Simulation summary

compound, symmetry, case, theory, remark, result
RhSn, P6_3/mmc, -, PBEsol, doubtful, average vF 7.864 10⁵ m/s
indium monoantimonide, P4/nmm, -, r2SCAN+rVV10, doubtful, average vF 5.506 10⁵ m/s
Hf2VAu, P4/mmm, -, mBEEF, -, average vF 3.549 10⁵ m/s
NiAs-type ScTe, P63/mmc, +1.5% uniaxial strain along [11-20], optB86b-vdW, doubtful, average vF 2.715 10⁵ m/s
TaZn2Al, P4/mmm, -, r2SCAN, doubtful, average vF 7.488 10⁵ m/s
CdSbP, P3m1, -, HSE06, doubtful, average vF 8.211 10⁵ m/s
Nb3Pd, P4/mmm, -, BEEF-vdW, -, average vF 3.666 10⁵ m/s; orientationally averaged unscreened plasma frequency 5.486 eV; in-plane Drude plasma frequency 5.486 eV; Drude ħω_p (c-axis component) 5.486 eV; directionally averaged resistivity–mean free path product 7.979 10⁻¹⁶ Ω m²; product of resistivity and electron mean free path in the ab plane 8.036 10⁻¹⁶ Ω m²
HfTiMoNi, P4mm, -, PBEsol, doubtful, average vF 3.138 10⁵ m/s
MoPt, P2_1/m, -, HSE06, doubtful, average vF 5.282 10⁵ m/s
trigonal barium silicide, P-3m1, -1.5% equibiaxial strain in (11-20), HSE06, doubtful, average vF 6.235 10⁵ m/s
Sc3Zr, Pm-3m, -, SOGGA, doubtful, average vF 1.970 10⁵ m/s
SrNi2Cd, R-3m, -, r2SCAN+rVV10, doubtful, average vF 4.918 10⁵ m/s
Sc2AuIn, P4/mmm, pressure: 1 GPa, r2SCAN-L, doubtful, average vF 3.372 10⁵ m/s
Ba2AgGa, R3m, -, r2SCAN+rVV10, doubtful, average vF 2.874 10⁵ m/s
YLaAgCu, F-43m, -, WC, doubtful, average vF 3.413 10⁵ m/s
ZrGa2, P6/mmm, [0001]–[11-20] shear strain: +4.5%, LDA, doubtful, average vF 4.680 10⁵ m/s